Calculated properties

Formula; Symmetry; System; Theory; Result
tetragonal zinc fluoride; -; H interstitial defect; HSE06; "transition level (1−/1+) above Ev 5.24 eV; transition level (1−/1+) below Ec 0.92 eV"
cubic ordered Ga0.75Al0.25Sb(2 1 0) slab; P-43m, cubic; terminated by half a layer of Ga over 2 Sb, from the bulk band edges; HSE06; electron affinity (EA) 3.66 eV